{"compound": "fluorine-terminated (0001) surface of α-quartz SiO₂ (9.7 F atoms per nm²)", "system": "etch step (*O)SiF3 + HF(g) → *OH + SiF4(g) (HF breaking the last Si-O back bond; once the site has reacted with 1 HF), 1.44 nm² slab model", "method": "r2SCAN+rVV10", "remark": "not checked against measurements", "adsorption energy of the pre-reaction complex (negative if exothermic) [eV]": -0.32, "energy of the separated products relative to the separated reactants [eV]": -0.09, "reaction energy before product desorption (relative to isolated reactants) [eV]": -0.56, "desorption energy of the gas-phase product [eV]": 0.47}
{"compound": "bare (101̄0) surface of wurtzite ZnO", "system": "ligand transfer O* + SO2Cl2 → O-SO2Cl* + Cl*, which hands Cl to a top Zn atom (originally bonded to 3 O), A = 1.34 nm² per surface cell", "method": "r2SCAN+rVV10", "remark": "not checked against measurements", "adsorption energy of the unreacted molecule (negative = exothermic) [eV]": -0.81, "E(product) − E(separated reactants) [eV]": -3.12}
{"compound": "Si(100)-(2×1) passivated with one H per dimer atom (two per dimer)", "system": "etch step (*Ge)2(*GeH)SiH + HCl(g) → (*Ge)2SiHCl + *GeH2 (HCl breaking the Si-Ge dimer bond; Ge in place of three of the site's Si neighbours), A = 1.18 nm² per surface cell", "method": "r2SCAN+rVV10", "remark": "not checked against measurements", "adsorption energy of the unreacted molecule (negative = exothermic) [eV]": -0.13, "E(product) − E(separated reactants) [eV]": -0.83}
{"compound": "clean silicon (001) surface with a 2×1 reconstruction", "system": "reaction PH3(g) → PH2* + H* (dissociative adsorption; PH2 goes to the Si atom and H to the C atom) at the two atoms of one dimer (bare Si and bare C), lateral cell area of 2.36 nm²", "method": "RPBE//r2SCAN+rVV10", "remark": "not checked against measurements; the adsorbed state is at another site", "precursor-state adsorption energy before reaction (negative = bound) [eV]": -0.71}
{"compound": "otherwise H-passivated Ge(110) surface", "system": "reaction H2Se(g) → SeH* + H* (dissociative adsorption) at two bonded surface atoms (bare Ge and bare Ge), lateral cell area of 1.36 nm²", "method": "rev-vdW-DF2//r2SCAN+rVV10", "remark": "not checked against measurements", "precursor-state adsorption energy before reaction (negative = bound) [eV]": -0.62, "energy of the product relative to the separated reactants [eV]": -1.63}
{"compound": "β-Si3N4(0001) with 6.0 NH2 and 6.0 NH per nm²", "system": "reaction N-H* + SiH2(NEt2)2 → N-SiH2(NEt2)* + HNEt2 (first ligand exchange), 1.50 nm² cell", "method": "HSE06-D3(BJ)//r2SCAN+rVV10", "remark": "not checked against measurements", "precursor-state adsorption energy before reaction (negative = bound) [eV]": -0.72, "overall reaction energy, from separated reactants to separated products [eV]": -0.58, "energy of the separated products relative to the separated reactants, at the best site found [eV]": -0.62, "energy of the adsorbed products relative to the separated reactants, before desorption [eV]": -0.95, "product desorption energy [eV]": 0.36}
{"compound": "amorphous InGaZnO₄ with 6.9 OH groups per square nanometer", "system": "reaction O-In(acac)2* + H2O → O-In(OH)(acac)* + Hacac (co-reactant's ligand exchange; following O-H* + In(acac)3 → O-In(acac)2* + Hacac; the grafted In is bonded to two O of the surface), lateral cell area of 1.16 nm²", "method": "r2SCAN+rVV10", "remark": "not checked against measurements; one patch of a glass that a learned potential made", "precursor-state adsorption energy before reaction (negative = bound) [eV]": -0.96, "overall reaction energy, from separated reactants to separated products [eV]": 1.29, "energy of the separated products relative to the separated reactants, at the best site found [eV]": 0.98, "energy of the adsorbed products relative to the separated reactants, before desorption [eV]": 0.03, "product desorption energy [eV]": 1.26}
{"compound": "hydrogen-passivated Si₀.₅Ge₀.₅(100)-2×1 surface with a single H bonded to every dimer atom", "system": "etch step (*GeH)(*Si)2SiF + HF(g) → (*GeH)(*Si)SiF2 + *SiH (HF breaking the Si-Si back bond), Si site with initial bond lengths Si–F 1.62 Å, Si–Si 2.35 and 2.36 Å, Si–Ge 2.46 Å, cleavage of the 2.36 Å bond, 1.22 nm² surface cell", "method": "rev-vdW-DF2//r2SCAN+rVV10", "remark": "not checked against measurements; one random arrangement of the alloy", "adsorption energy of the pre-reaction complex (negative if exothermic) [eV]": -0.35, "E(product) − E(separated reactants) [eV]": -0.84}
{"compound": "chlorinated monoclinic HfO2(-111), with 9.2 Cl per nm²", "system": "ligand transfer Cl* + Al(CH3)3 → CH3* + AlCl(CH3)2, which hands CH3 to a top Hf atom (originally bonded to 4 O and 3 Cl), 1.31 nm² cell", "method": "rev-vdW-DF2//r2SCAN+rVV10", "remark": "not checked against measurements; includes the strain of a crowded layer", "adsorption energy of the unreacted molecule (negative = exothermic) [eV]": -0.53}
{"compound": "fluorinated α-Al₂O₃(0001), θ(F) = 15.3 nm⁻²", "system": "ligand transfer F* + Hacac → acac* + HF, which hands acac to a top Al atom (originally bonded to 3 O and 3 F), A = 1.37 nm² per surface cell", "method": "ωB97M-V//r2SCAN+rVV10", "remark": "not checked against measurements", "adsorption energy of the unreacted molecule (negative = exothermic) [eV]": -0.50, "E_rxn for the most stable form of the surface found, isolated reactants to isolated products [eV]": 1.31}
{"compound": "monolayer h-BN", "system": "reaction Hf(NMe2)4 → Hf(NMe2)3* + NMe2* (dissociative adsorption), lateral cell size 1.35 nm²", "method": "RPBE//r2SCAN+rVV10", "remark": "not checked against measurements", "energy of adsorption of the unreacted species (exothermic taken as negative) [eV]": 0.92, "reaction energy (from the separated reactants to the product, at the best site found) [eV]": 3.08}
{"compound": "bare TiN film surface, (100) orientation", "system": "reaction Hf(NMe2)4 → Hf(NMe2)3* + NMe2* (dissociative adsorption), lateral cell area of 1.16 nm²", "method": "rev-vdW-DF2//r2SCAN+rVV10", "remark": "not checked against measurements; its electronic state is in doubt", "precursor-state adsorption energy before reaction (negative = bound) [eV]": -2.52, "energy of the product relative to the separated reactants [eV]": -2.03, "E_rxn at the most stable site found (product vs. separated reactants) [eV]": -2.09}